Crystal & Method & Length of the first reactant's copper–iodine bond undergoing reaction [Å] & First-reactant Mayer bond order for the Cu–I bond that undergoes reaction & Cu partial charge in the first reactant (Hirshfeld scheme) [e] & Si-Si bond length (reacting bond, second reactant) [Å] & Si–Si Mayer BO (reacting bond of reactant 2) & Hirshfeld partial charge on Si at the reaction site of the second reactant [e] \\
\hline
reaction of CuI with Si2Cl6 to form Cu(SiCl3) and SiCl3I in the gas phase & ωB97X-D3(BJ) & 2.37 & 1.04 & 0.36 & 2.31 & 0.90 & 0.24 \\